Formula	Symmetry	System	Method	Bond angle θ(O-H-Hf) [deg]	d(H···O) to the closest acceptor that O–H points towards [Å]	O···O distance to the nearest acceptor that the O–H bond points toward [Å]	Angle at H between the donor O and the nearest acceptor (O) that the O-H group faces [deg]
HfSiO4	I41/amd	B on Si's site next to interstitial H, charge 0, C1 symmetry, atom: the defect's H, with 1 O and 1 Hf as neighbours	r2SCAN	53	2.18	2.77	117
monoclinic HfO2	P21/c	Al on Hf's site next to interstitial H, charge 0, C1 symmetry, atom: the defect's H, with 1 O and 1 Hf as neighbours	r2SCAN	62	2.06	2.62	115